DFT results

formula, case, functional, remark, result
reaction Co(CH3NC(CH3)NCH2)* → Co* + CH3NC(CH3)NCH2* on Co/Si-terminated CoSi(100), -, RPBE//rev-vdW-DF2, -, activation barrier from the adsorbed reactant 0.73 eV
amorphous In-Zn oxide (In:Zn = 1:3), "Zn atom (bonded to 3 O; to 5 O without the defect; 1.92 Å from the defect) at an O vacancy (charge 0; the missing O was bonded to 1 In and 3 Zn; nearest metals In at 1.7 Å, Zn at 1.8 Å, Zn at 1.9 Å, Zn at 2.3 Å and Zn at 3.4 Å)", DFT (r2SCAN), such values missed their lab check; a learned potential made the glass, quadrupole coupling C_Q of ⁶⁷Zn 12.2 MHz; field-gradient asymmetry η 0.15
"SiC (polytype 4H, P63mc) with 7.6×10²⁰ cm⁻³ of Ga impurities at 1.56% occupancy of the C sublattice", "neutral dopants periodically arranged on hexagonal sites (4 Si neighbors, symmetry 3m), undoped lattice constants from r2SCAN, SOC omitted", DFT (r2SCAN), "not checked against measurements; another form is close in energy, and other methods may prefer it", shift on doping of the lowest level into which the conduction band edge splits (minority spin) -0.079 eV; spectral weight of the lowest level into which the conduction band edge splits (minority spin) 30 %; shift on doping of the second-lowest level into which the conduction band edge splits (minority spin) 0.044 eV; spectral weight of the second-lowest level into which the conduction band edge splits (minority spin) 66 %
gaseous SnOI2, name: diiodooxotin, binary-encounter-Bethe (BEB) theory on Hartree-Fock orbitals with an ωB97M-V threshold, not checked against measurements, total electron-impact ionization cross section at 70 eV 14.4 Å²; total electron-impact ionization cross section at 100 eV 13.4 Å²; total electron-impact ionization cross section at 200 eV 10.1 Å²; total electron-impact ionization cross section at 500 eV 5.67 Å²; total electron-impact ionization cross section at 1000 eV 3.37 Å²
clean monoclinic HfO2(-111) surface, "O atom (bonded to H and C, and to Hf of the surface; donating an H bond to O) of intact adsorbed iPrOH, adsorbed at an areal density of 0.76/nm²", r2SCAN on r2SCAN+rVV10 geometries, -, "Bader charge of O (ground state) -1.27 e; Bader charge of O (with the core hole, counting its charge) -0.77 e; adsorbate's gain of Bader electrons with the core hole (which overstates the charge transfer) 0.21"
bond scission of adsorbed BBB that gives B2* and B* on rhodium (211), -, harmonic transition-state theory on optB88-vdW//rev-vdW-DF2, the same calculation in rev-vdW-DF2 missed its lab check on barriers; the surface itself rearranges; the saddle has no imaginary mode on a rigid slab, log10 of the forward rate constant in s⁻¹ (200 °C) 9.9; log10 of the forward rate constant in s⁻¹ (300 °C) 10.4; log10 of the forward rate constant in s⁻¹ (400 °C) 10.8
ligand exchange in water (C2H7NO + [Ga(H2O)6]³⁺ ⇌ [Ga(C2H7NO)(H2O)4]³⁺ + 2 H2O), "ligand, in any protonation state: ethanolamine", DLPNO-CCSD(T)/CBS//B3LYP-D4 plus ωB97M-V/SMD solvation with no outer waters, the same calculation in ωB97M-V/SMD missed its lab check; the method's mean absolute error on like measurements is 9.5 log units, log10 of the binding constant at 25 °C 11.1
ZB AsGa, "As-site vacancy (VAs), overall spin moment 0 μB when the defect charge is +1, 1 μB when it is 0", DD-r2SCAN + one-dimensional multiphonon theory with HSE06 coupling, "one charge is never the lowest (negative U); such values missed their lab check badly, and real capture can be far faster", direct multiphonon capture cross-section at 300 K (electron capture at charge +1) 1.3e-14 cm²; direct multiphonon capture cross-section at 300 K (hole capture at charge 0) 5.5e-20 cm²
monoclinic O2Zr, "interstitial H atom (H(i)), charge 0, spin 1/2, about C1 symmetry, nucleus: Zr with 7 O at 2.05 to 2.29 Å, 3.32 Å from the atom with the most spin", PBEsol on HSE06 geometries, not checked against measurements; this charge is never the stable one, quadrupole coupling eQVzz/h of ⁹¹Zr -20.6 MHz
Y_Hf at the 180° domain wall on (100) in polar orthorhombic HfO2 (space group Pca2_1), "tetragonal mode in phase across the wall, in-register polar layers, -1 charge state, defect position (0.5, 0, 0.5) in nonpolar parent cell units, one defect every 51 Å² of wall", r2SCAN+rVV10, "not checked against measurements; uncorrected for its images' field, which can attract the wall", size of its energy difference between the two domains 0.000 eV
gas-phase oxidative addition Rh(EtCp) + NH3 → RhH(EtCp)(NH2), -, transition-state theory with Eckart tunneling on ωB97M-V//ωB97X-D3(BJ), "this method missed its lab check on rates; needs a change of spin, so may be far slower; may be far slower at low pressure", "log10 of the rate constant in cm³ molecule⁻¹ s⁻¹ (100 °C, triplet path, high-pressure limit) -17.3; log10 of the rate constant in cm³ molecule⁻¹ s⁻¹ (200 °C, triplet path, high-pressure limit) -16.6; log10 of the rate constant in cm³ molecule⁻¹ s⁻¹ (300 °C, triplet path, high-pressure limit) -16.0; log10 of the rate constant in cm³ molecule⁻¹ s⁻¹ (400 °C, triplet path, high-pressure limit) -15.6"
"GaN (0001) surface, 2×2, Ga adatoms, otherwise adsorbate-free", "neutral Be atom on Ga's site, periodic surface cell, 1.05 nm²", r2SCAN+rVV10, includes a rearrangement of the surface; the polar slab has an unscreened field, mean length of the Be atom's bonds to the host (in the top atomic layer (a site that bears an adatom)) 1.70 Å